Simulation summary

Formula & Symmetry & Theory & Average volume per atom [Å³/atom] \\
\hline
Ba2TlIO6 & R-3 & r²SCAN & 17.1 \\
BaCdSn & Cmcm, no. 63 & r²SCAN & 34.4 \\